DFT results

a free-standing (001) film of 10 cation layers cut from rutile (P42/mnm) TiO2, 2×2 cell, with 8 HF taken up on each face per 84 Å² cell | r2SCAN on r2SCAN+rVV10 geometries (remark: not checked against measurements; these methods wrongly put other TiO2 phases below rutile) | relative energy (bulk P42/mnm rutile plus free HF at 0 K taken as zero) -286.8 meV per cation